Simulation summary

We ran PBEsol on HSE06 geometries on the In-vacancy pair (In_Ga–V_Ga) in β-gallium(III) oxide (charge -2, spin 1/2, on the Ga site with 4 O at a mean 1.84 Å and the Ga site with 6 O at a mean 2.00 Å, about Cs symmetry, nucleus: Ga with 6 O at 1.87 to 2.19 Å, part of the defect, 6.53 Å from the atom with the most spin) and found that its quadrupole coupling eQVzz/h of ⁶⁹Ga is -34.7 MHz and its net spin on the atom (in its Voronoi cell) is 0.000 electrons.